## As8 Cd1 Hg3 in C222, orthorhombic
HSE06 hybrid DFT results
remark: doubtful: it includes the strain energy of another functional's geometry
heat of formation: 0.0 eV atom⁻¹

## S2 Se1 Sn6 Te3 in C2/m, monoclinic, P atom occupying a Te lattice site (PTe) (site 2 of 2), substituted fraction x = 1/9
mBEEF results
calculated highest occupied to lowest unoccupied eigenvalue gap: 0.000 eV

## Pd3 Ti5 in P4/mmm, tetragonal, neutral antisite Pd on the Ti sublattice (PdTi) (site 2 of 3), Ti-rich limit, 32-atom supercell
PET-MAD-S 1.6 (machine-learned potential) results
formation energy: 1.2 eV

## Al1 Fe1 Ge1 in I4mm, tetragonal, As atom occupying a Ge lattice site (AsGe), substituted fraction x = 1/9
r2SCAN meta-GGA results
energy of substitution: 0.2 eV

## Al5 Fe4 Ir1, (110) thin film, approx. thickness 8 Å, Zn instead of the outermost Al
DFT (PBEsol) results
N(E) within ~0.2 eV of EF: 0.726 states/eV per atom
spin polarization near EF: -40.36 %
maximum atom-resolved spin moment: 2.325 Bohr magnetons

## La2Fe3 in P-3m1, (10-10) surface, 3.5 Å film
PBEsol+SOC results
net spin moment: 1.0 Bohr magnetons per atom

## Fe1 Mo1 Rh14 in P4/mmm, tetragonal, neutral antisite Fe on the Rh sublattice (FeRh) (site 4 of 5), 32-atom supercell, elemental reference states
r2SCAN meta-GGA results
remark: doubtful
formation energy: 0.2 eV

## Ni1 Ru1 Sc2 in Fm-3m, cubic, (110) face, 4.4 Å slab
r2SCAN+rVV10 results
surface energy: 1.9 J/m²